Simulation summary

Q: What does DFT (PBEsol) give for hexagonal MgZn5 (space group P-6m2)?
A: The ρ(300 K) is 8 μΩ·cm.
When MgZn5 (phase not stated) is measured, the resistivity is 23.697 μΩ cm (polycrystal, 313 K, electrical conductivity, deformed sample).

Task: estimate the DFT (PBEsol) result for cubic Cu6In2N (space group Fm-3m).
Answer: K0 134 GPa